Calculated properties

SrAuH3 (No. 160) | HSE06 | calculated Eg^dir 3.127 eV
B4PAs2Sb (No. 25), +0.5% isotropic strain within the (100) plane | ωB97X | calculated Eg^dir 5.999 eV
RbNaZnS2 (No. 15) | r2SCAN+D3(BJ) | calculated Eg^dir 2.936 eV
CsNaPdH2 (R3m) | HSEsol | calculated Eg^dir 2.490 eV
MgInAlO4 (R3m), +2% uniaxial strain along [0001], other dimensions held | HSE06 | calculated Eg^dir 4.380 eV
GaAlAs2 (No. 8) | evGW@r2SCAN | calculated Eg^dir 2.015 eV
In4Al3As2P5 (No. 160) | OFR2 | calculated Eg^dir 0.815 eV
TiAuAl (No. 216) | r2SCAN | calculated Eg^dir 1.016 eV